Computed values

r²SCAN run on WFe4Ru (F-43m) finished: CIELAB lightness L* = 83, a* value = 1, CIELAB yellow-blue coordinate b* = 5, CIELAB chroma C* = 5